Calculated properties

Q: What does r2SCAN+rVV10 give for Nb4MoS10 (R3m)?
A: The n(Nb 4d) per atom summed over filled states is 4.0, the n(Mo 4d) per atom summed over filled states is 5.1, the centroid of the occupied Mo 4d PDOS (E_F = 0) is -3.40 eV, the n(S 3p) per atom summed over filled states is 4.4 and the centroid of the occupied S 3p PDOS (E_F = 0) is -3.29 eV.

Q: What does r2SCAN+rVV10 give for RbMgInBr4 (P21/m)?
A: The n(Rb 4p) per atom summed over filled states is 6.0, the barycentre of the filled part of the Rb 4p band referenced to the valence band edge E_v is -10.02 eV, the n(In 5s) per atom summed over filled states is 1.9, the barycentre of the filled part of the In 5s band referenced to the valence band edge E_v is -2.24 eV, the n(In 5p) per atom summed over filled states is 0.8 and the n(Br 4p) per atom summed over filled states is 5.6.

Q: What does r2SCAN meta-GGA give for Zn11AlSn (C2/m)?
A: The n(Sn 5p) per atom summed over filled states is 3.0 and the centroid of the occupied Sn 5p PDOS (E_F = 0) is -3.80 eV.

Task: estimate the r2SCAN+rVV10 result for C4H8ClCuOS (P21/c).
Answer: n(O 2p) per atom summed over filled states 4.2, barycentre of the filled part of the O 2p band referenced to the valence band edge E_v -4.37 eV, n(S 3p) per atom summed over filled states 3.9, barycentre of the filled part of the S 3p band referenced to the valence band edge E_v -4.83 eV, n(Cl 3p) per atom summed over filled states 5.7 and barycentre of the filled part of the Cl 3p band referenced to the valence band edge E_v -3.11 eV

Q: What does r2SCAN meta-GGA give for HfZr3As2P2 (P3m1)?
A: The n(Hf 5d) per atom summed over filled states is 3.1, the n(Zr 4d) per atom summed over filled states is 3.1, the centroid of the occupied Zr 4d PDOS (E_F = 0) is -3.10 eV, the n(As 4s) per atom summed over filled states is 1.5, the centroid of the occupied As 4s PDOS (E_F = 0) is -11.36 eV and the n(As 4p) per atom summed over filled states is 3.8.

Task: estimate the r2SCAN meta-GGA result for CuHgCr4S8 (F-43m).
Answer: n(Cu 3d) per atom summed over filled states 9.6, centroid of the occupied Cu 3d PDOS (E_F = 0) -1.92 eV, n(Hg 5d) per atom summed over filled states 9.9, centroid of the occupied Hg 5d PDOS (E_F = 0) -7.06 eV, n(Cr 3d) per atom summed over filled states 4.7 and centroid of the occupied Cr 3d PDOS (E_F = 0) -2.24 eV

Q: What does r2SCAN meta-GGA give for Mo4GaSnC2 (P-6m2)?
A: The n(Mo 4d) per atom summed over filled states is 5.2, the centroid of the occupied Mo 4d PDOS (E_F = 0) is -3.43 eV, the n(Ga 4s) per atom summed over filled states is 1.1, the centroid of the occupied Ga 4s PDOS (E_F = 0) is -6.81 eV, the n(Ga 4p) per atom summed over filled states is 2.1 and the centroid of the occupied Ga 4p PDOS (E_F = 0) is -3.41 eV.

Task: estimate the r2SCAN meta-GGA result for Mo3Se2S2 (P1).
Answer: n(Mo 4d) per atom summed over filled states 5.2, centroid of the occupied Mo 4d PDOS (E_F = 0) -2.82 eV, n(Se 4p) per atom summed over filled states 4.3, centroid of the occupied Se 4p PDOS (E_F = 0) -3.16 eV, n(S 3p) per atom summed over filled states 4.4 and centroid of the occupied S 3p PDOS (E_F = 0) -4.19 eV

Task: estimate the r2SCAN meta-GGA result for Zr2Ni6Zn (C2/m).
Answer: n(Zr 4d) per atom summed over filled states 3.2, centroid of the occupied Zr 4d PDOS (E_F = 0) -2.61 eV, n(Ni 3d) per atom summed over filled states 8.9, centroid of the occupied Ni 3d PDOS (E_F = 0) -1.99 eV, n(Zn 3d) per atom summed over filled states 9.9 and centroid of the occupied Zn 3d PDOS (E_F = 0) -7.59 eV

Task: estimate the r2SCAN+rVV10 result for Fr4AmO4 (C2/m).
Answer: n(Am 6d) per atom summed over filled states 1.5, barycentre of the filled part of the Am 6d band referenced to the valence band edge E_v -3.38 eV, n(Am 5f) per atom summed over filled states 5.9, barycentre of the filled part of the Am 5f band referenced to the valence band edge E_v -1.50 eV, n(O 2p) per atom summed over filled states 5.0 and barycentre of the filled part of the O 2p band referenced to the valence band edge E_v -2.64 eV

Q: What does r2SCAN+rVV10 give for C7H10N2 (P21/c)?
A: The n(C 2p) per atom summed over filled states is 2.8, the barycentre of the filled part of the C 2p band referenced to the valence band edge E_v is -5.31 eV, the n(H 1s) per atom summed over filled states is 0.6, the barycentre of the filled part of the H 1s band referenced to the valence band edge E_v is -6.47 eV, the n(N 2p) per atom summed over filled states is 4.1 and the barycentre of the filled part of the N 2p band referenced to the valence band edge E_v is -5.80 eV.

Q: What does r2SCAN+U give for Li4HfVO6 (C2)?
A: The n(Hf 5d) per atom summed over filled states is 1.8, the barycentre of the filled part of the Hf 5d band referenced to the valence band edge E_v is -4.47 eV, the n(V 3d) per atom summed over filled states is 2.9, the barycentre of the filled part of the V 3d band referenced to the valence band edge E_v is -3.59 eV, the n(O 2p) per atom summed over filled states is 5.1 and the barycentre of the filled part of the O 2p band referenced to the valence band edge E_v is -3.39 eV.

Task: estimate the r2SCAN+rVV10 result for C30H22N2O2S4 (P-1).
Answer: n(N 2p) per atom summed over filled states 2.8, barycentre of the filled part of the N 2p band referenced to the valence band edge E_v -6.31 eV, n(S 3p) per atom summed over filled states 4.0 and barycentre of the filled part of the S 3p band referenced to the valence band edge E_v -3.28 eV

Task: estimate the r2SCAN+rVV10 result for Fr2YAgCl6 (Fm-3m).
Answer: n(Ag 4d) per atom summed over filled states 9.9, barycentre of the filled part of the Ag 4d band referenced to the valence band edge E_v -1.43 eV, n(Y 4d) per atom summed over filled states 1.7, n(Cl 3p) per atom summed over filled states 5.6 and barycentre of the filled part of the Cl 3p band referenced to the valence band edge E_v -2.18 eV

Q: What does r2SCAN meta-GGA give for CaY2Au3In3 (Amm2)?
A: The n(Y 4d) per atom summed over filled states is 2.1, the centroid of the occupied Y 4d PDOS (E_F = 0) is -2.44 eV, the n(Au 5d) per atom summed over filled states is 9.6, the centroid of the occupied Au 5d PDOS (E_F = 0) is -5.08 eV, the n(In 5s) per atom summed over filled states is 1.3 and the centroid of the occupied In 5s PDOS (E_F = 0) is -5.77 eV.

Q: What does r2SCAN meta-GGA give for La3Ge4Si2 (C2/m)?
A: The n(Ge 4p) per atom summed over filled states is 2.7, the centroid of the occupied Ge 4p PDOS (E_F = 0) is -3.48 eV, the n(Si 3p) per atom summed over filled states is 2.7 and the centroid of the occupied Si 3p PDOS (E_F = 0) is -3.57 eV.

Q: What does r2SCAN meta-GGA give for Ra3In2UO9 (P-3m1)?
A: The n(In 5s) per atom summed over filled states is 0.6, the barycentre of the filled part of the In 5s band referenced to the valence band edge E_v is -5.00 eV, the n(In 5p) per atom summed over filled states is 0.8, the barycentre of the filled part of the In 5p band referenced to the valence band edge E_v is -3.19 eV, the n(U 6d) per atom summed over filled states is 1.9 and the barycentre of the filled part of the U 6d band referenced to the valence band edge E_v is -3.55 eV.

Task: estimate the r2SCAN meta-GGA result for TlTa(PO4)2 (P-3m1).
Answer: n(Tl 6s) per atom summed over filled states 2.0, barycentre of the filled part of the Tl 6s band referenced to the valence band edge E_v -1.92 eV, n(Tl 6p) per atom summed over filled states 0.3, barycentre of the filled part of the Tl 6p band referenced to the valence band edge E_v -2.46 eV, n(Ta 5d) per atom summed over filled states 2.4 and barycentre of the filled part of the Ta 5d band referenced to the valence band edge E_v -5.15 eV

Task: estimate the r2SCAN+rVV10 result for AgPu2S4 (Fd-3m).
Answer: n(Ag 4d) per atom summed over filled states 9.8, centroid of the occupied Ag 4d PDOS (E_F = 0) -3.39 eV, n(Pu 6d) per atom summed over filled states 2.2, n(Pu 5f) per atom summed over filled states 5.1, centroid of the occupied Pu 5f PDOS (E_F = 0) -1.40 eV and n(S 3p) per atom summed over filled states 4.5

Task: estimate the r2SCAN meta-GGA result for La2Ni2Zn (P4/mbm).
Answer: n(La 5d) per atom summed over filled states 2.6, centroid of the occupied La 5d PDOS (E_F = 0) -2.10 eV, n(La 4f) per atom summed over filled states 0.2, centroid of the occupied La 4f PDOS (E_F = 0) -1.47 eV, n(Ni 3d) per atom summed over filled states 8.9 and centroid of the occupied Ni 3d PDOS (E_F = 0) -1.78 eV

Q: What does r2SCAN meta-GGA give for Lu2OsAg (Fm-3m)?
A: The n(Ag 4d) per atom summed over filled states is 9.7 and the centroid of the occupied Ag 4d PDOS (E_F = 0) is -5.69 eV.

Q: What does r2SCAN meta-GGA give for Au8Ga2Ge (C2/m)?
A: The n(Ge 4s) per atom summed over filled states is 1.7, the centroid of the occupied Ge 4s PDOS (E_F = 0) is -8.32 eV, the n(Ge 4p) per atom summed over filled states is 2.6 and the centroid of the occupied Ge 4p PDOS (E_F = 0) is -4.32 eV.

Task: estimate the r2SCAN meta-GGA result for Y2Pt6Sn (C2/m).
Answer: n(Sn 5p) per atom summed over filled states 2.7 and centroid of the occupied Sn 5p PDOS (E_F = 0) -4.53 eV

Q: What does r2SCAN+rVV10 give for Hf3TeCl7 (Cm)?
A: The n(Cl 3p) per atom summed over filled states is 5.3 and the barycentre of the filled part of the Cl 3p band referenced to the valence band edge E_v is -5.00 eV.

Task: estimate the r2SCAN+rVV10 result for C15H16Br2Cl2O4V (P2/c).
Answer: n(O 2p) per atom summed over filled states 4.3, barycentre of the filled part of the O 2p band referenced to the valence band edge E_v -4.28 eV, n(Br 4p) per atom summed over filled states 5.5, barycentre of the filled part of the Br 4p band referenced to the valence band edge E_v -1.58 eV, n(Cl 3p) per atom summed over filled states 5.1 and barycentre of the filled part of the Cl 3p band referenced to the valence band edge E_v -3.38 eV

Task: estimate the r2SCAN meta-GGA result for ErNb6Sn5 (R-3m).
Answer: n(Sn 5p) per atom summed over filled states 2.8 and centroid of the occupied Sn 5p PDOS (E_F = 0) -2.83 eV

Q: What does r2SCAN meta-GGA give for AgInS2 (R-3m)?
A: The n(Ag 4d) per atom summed over filled states is 9.9, the barycentre of the filled part of the Ag 4d band referenced to the valence band edge E_v is -3.11 eV, the n(In 5s) per atom summed over filled states is 0.9, the barycentre of the filled part of the In 5s band referenced to the valence band edge E_v is -6.10 eV, the n(In 5p) per atom summed over filled states is 1.5 and the n(S 3p) per atom summed over filled states is 4.8.

Task: estimate the r2SCAN meta-GGA result for ZrFeIrAl (F-43m).
Answer: n(Zr 4d) per atom summed over filled states 3.1, barycentre of the filled part of the Zr 4d band referenced to the valence band edge E_v -3.02 eV, n(Fe 3d) per atom summed over filled states 7.0, barycentre of the filled part of the Fe 3d band referenced to the valence band edge E_v -1.26 eV, n(Ir 5d) per atom summed over filled states 8.0 and barycentre of the filled part of the Ir 5d band referenced to the valence band edge E_v -3.40 eV

Q: What does r2SCAN meta-GGA give for MgZrRhAl (F-43m)?
A: The n(Zr 4d) per atom summed over filled states is 3.4, the barycentre of the filled part of the Zr 4d band referenced to the valence band edge E_v is -1.82 eV, the n(Rh 4d) per atom summed over filled states is 8.3, the barycentre of the filled part of the Rh 4d band referenced to the valence band edge E_v is -2.49 eV, the n(Al 3p) per atom summed over filled states is 2.8 and the barycentre of the filled part of the Al 3p band referenced to the valence band edge E_v is -2.41 eV.

Q: What does r2SCAN+rVV10 give for C28H26N4S4 (P-1)?
A: The n(C 2p) per atom summed over filled states is 2.8, the barycentre of the filled part of the C 2p band referenced to the valence band edge E_v is -4.88 eV, the n(H 1s) per atom summed over filled states is 0.7, the barycentre of the filled part of the H 1s band referenced to the valence band edge E_v is -4.46 eV, the n(N 2p) per atom summed over filled states is 3.5 and the barycentre of the filled part of the N 2p band referenced to the valence band edge E_v is -3.89 eV.

Task: estimate the r2SCAN meta-GGA result for Mg2Ir2PdZn5 (P4/mbm).
Answer: n(Ir 5d) per atom summed over filled states 8.7, centroid of the occupied Ir 5d PDOS (E_F = 0) -2.53 eV, n(Pd 4d) per atom summed over filled states 9.6, centroid of the occupied Pd 4d PDOS (E_F = 0) -3.05 eV, n(Zn 3d) per atom summed over filled states 10 and centroid of the occupied Zn 3d PDOS (E_F = 0) -7.50 eV

Q: What does r2SCAN meta-GGA give for Ba2Zn3Si4 (C2/m)?
A: The n(Ba 5p) per atom summed over filled states is 6.0, the centroid of the occupied Ba 5p PDOS (E_F = 0) is -13.65 eV, the n(Zn 3d) per atom summed over filled states is 10, the centroid of the occupied Zn 3d PDOS (E_F = 0) is -7.76 eV, the n(Si 3p) per atom summed over filled states is 3.7 and the centroid of the occupied Si 3p PDOS (E_F = 0) is -3.20 eV.